Computed values

Within PBEsol + transition-state theory with r²SCAN vibrations, cobalt disilicide (CoSi2) in #225 (0.2 atomic percent excess cobalt) (remark: the same calculation in r2SCAN missed its lab check on diffusion in compounds; a lower path may exist) is found to have an Ea of the net-transport (non-tracer) diffusivity of Co at 300 °C of 2.56 eV.